Computed values

1. Cr<sub>3</sub>GaC<sub>2</sub> [P6<sub>3</sub>/mmc], neutral Cr vacancy (V<sub>Cr</sub>) (6-fold site), 48-atom simulation cell: PBEsol DOS within ~0.4 eV of E<sub>F</sub> 0.911 states/eV per atom, near-E<sub>F</sub> spin polarization 12.92 %, M<sub>tot</sub> per cell 11.63 μB, largest local spin magnetic moment μ<sub>spin</sub> 0.681 μB
2. HfCuGaAl [Pmmm], Ga-site Au (Au<sub>Ga</sub>), sublattice concentration 1/8: N12 DOS within ~0.4 eV of E<sub>F</sub> 0.401 states/eV per atom
3. orthorhombic niobium tungsten vanadium sulfide Nb2WVS8 [Pmm2], neutral vanadium antisite on the niobium site (site 1 of 2), 24-atom cell: rVV10 DOS within ~0.4 eV of E<sub>F</sub> 0.521 states/eV per atom, near-E<sub>F</sub> spin polarization -9.24 %, M<sub>tot</sub> per cell 3.428 μB, largest local spin magnetic moment μ<sub>spin</sub> 1.078 μB
4. YScAgCu [P4mm], neutral Y on the Sc site (Y<sub>Sc</sub>), 32-atom simulation cell: HSE06 DOS within ~0.4 eV of E<sub>F</sub> 0.558 states/eV per atom
5. CrMnRh6 [P4/mmm]: PBEsol DOS within ~0.4 eV of E<sub>F</sub> 0.982 states/eV per atom, near-E<sub>F</sub> spin polarization 31.38 %, largest local spin magnetic moment μ<sub>spin</sub> 2.959 μB
6. InAg<sub>8</sub>Te<sub>6</sub> [P1], two widely spaced dopants: HSE06 DOS within ~0.4 eV of E<sub>F</sub> 0.279 states/eV per atom
7. Sr<sub>2</sub>Cu<sub>3</sub>Al<sub>6</sub> [P31m], neutral N at an interstitial site (N<sub>i</sub>), 33-atom simulation cell: PBEsol DOS within ~0.4 eV of E<sub>F</sub> 0.433 states/eV per atom
8. VCrB<sub>2</sub> [Amm2]: HSE12s DOS within ~0.4 eV of E<sub>F</sub> 0.325 states/eV per atom
9. antiperovskite Mn<sub>4</sub>N: PBEsol DOS within ~0.4 eV of E<sub>F</sub> 0.940 states/eV per atom, near-E<sub>F</sub> spin polarization 44.25 %
10. Ba<sub>2</sub>Zn [I4/mmm], Zn-site Mg (Mg<sub>Zn</sub>), sublattice concentration 1/9: r2SCAN DOS within ~0.4 eV of E<sub>F</sub> 0.948 states/eV per atom
11. Zr<sub>4</sub>NbAu<sub>3</sub> [P4/mmm], Au-site In (In<sub>Au</sub>) (8-fold site), sublattice concentration 1/12: r2SCAN+D3(BJ)+SOC DOS within ~0.4 eV of E<sub>F</sub> 1.035 states/eV per atom
12. TiRu<sub>3</sub>P<sub>2</sub> [Pmc2<sub>1</sub>]: PBEsol DOS within ~0.4 eV of E<sub>F</sub> 0.480 states/eV per atom